| compound | case | functional | remark | adsorption energy (negative if bound) [eV] |
|---|---|---|---|---|
| SiH(NMe2)3 adsorbed on bare InP(110) | associative (non-dissociative) adsorption at 0.68 nm⁻² | rev-vdW-DF2//r2SCAN+rVV10 | the same calculation in r2SCAN+rVV10 missed its lab check | -0.89 |